1. NaBiPI in R3m: PBEsol (remark: doubtful) electron effective mass 0.28 m₀
2. CaF2-type nickel disilicide, uniaxial [001] strain of -1%: revPBE lowest ω_opt(Γ) (< 0 if imaginary) 301.2 cm^-1
3. Mg2Cr2Nb2O9 in C2: r2SCAN magnetic moment 0.53 Bohr magnetons per atom
4. TiVN2 in Pmm2, +2% biaxial strain parallel to (010), zero out-of-plane strain: r2SCAN DOS near EF (about ±0.2 eV) 0.788 states/eV per atom, ⟨vF⟩ 2.057 10⁵ m/s, mean in-plane stress (negative in compression) 14.77 GPa
5. Zn3HgSSe2Te in Pm: rSCAN (remark: doubtful: it includes the strain energy of another functional's geometry) E_f -0.59 eV atom⁻¹
6. AlBN2 in R3m, in the SbBN2 lattice: rev-vdW-DF2 mean distance to the closest neighbouring atom 1.709 Å, average distance from the Al site to its 3 nearest neighbors 1.731 Å
7. Hf2Zr3O10 in R-3m, at 7.5 GPa: PBE electron effective mass 0.99 m₀
8. Pb3Si7 in I-4m2: r2SCAN cell volume per atom 25.6 Å^3/atom
9. Hf7NbC4 in R3m: PBEsol (remark: doubtful: it includes the strain energy of another functional's geometry) E_f -0.70 eV atom⁻¹
10. GaBAs2 in R3m, +3% (0001) biaxial strain: PBEsol cell volume per atom 19.0 Å^3/atom
11. GeSb2S4 in R-3m: LDA DOS near EF (about ±0.2 eV) 0.412 states/eV per atom
12. Al2GaP3 in Cc, -1.5% biaxial strain in the (001) plane: GW (G0W0@PBE) theoretical energy band gap 2.11 eV
13. Ti4GeSi7 in C2, -3.6% uniaxial strain along [010]: PET-MAD-S 1.6 (machine-learned potential) cell volume per atom 13.7 Å^3/atom
14. HfZrO4 in Pmmn, at 4.5 GPa: HSE06@PBE theoretical minimum direct band gap 6.304 eV
15. InAlPAs in Pmm2, +0.5% uniaxial strain along [001]: PET-OMAD-S (machine-learned potential) cell volume per atom 24.1 Å^3/atom
16. SnSi4C5 in R3m, +1.5% uniaxial strain along [11-20]: GFN1-xTB (tight binding) direction-averaged hole mass mh (harmonic mean) 1.138 m₀, strain energy per atom 2.760 meV/atom, uniaxial stress (+ tensile, − compressive) 5.026 GPa
17. GeSi2N4 in Pm, uniaxial [001] strain of -2%: AM05 theoretical energy band gap 3.43 eV
18. RbMgF3 (rubidium magnesium fluoride) in Pm-3m: PET-OMat-S (machine-learned potential) cell volume per atom 14.1 Å^3/atom
19. Ni3Cu3Al2 in Pmm2: LDA DOS near EF (about ±0.2 eV) 0.469 states/eV per atom
20. K2LiBiCl6 in P4/mmm: revPBE direction-averaged hole mass mh (harmonic mean) 0.222 m₀
21. W3Ru in P2/m, [010], [100] shear strain component = +1.2%: r2SCAN DOS near EF (about ±0.2 eV) 0.805 states/eV per atom, ⟨vF⟩ 4.743 10⁵ m/s, strain energy per atom 0.856 meV/atom, shear stress 1.485 GPa
22. ordered Cd0.25Zn0.75Te in Cm, -2.25% (001) biaxial strain: PBEsol lattice constant a 14.15 Å, lattice parameter b 4.260 Å, cell length c 7.715 Å, mass per unit volume 5.913 g/cm3, mean distance to the closest neighbouring atom 2.624 Å, shortest Cd–neighbor distance in the first coordination shell 2.761 Å
23. Pt2Pd2GeSi3 in Pm, -0.5% (001) biaxial strain: PBE DOS near EF (about ±0.2 eV) 0.292 states/eV per atom, strain energy per atom 0.574 meV/atom, mean in-plane stress (negative in compression) -0.984 GPa
24. PdCo in P-3m1: PW91 (remark: not the ground state) magnetic moment 0.00 Bohr magnetons per atom [observed: PdCo (phase not stated): saturation moment per atom = 1.16 μB]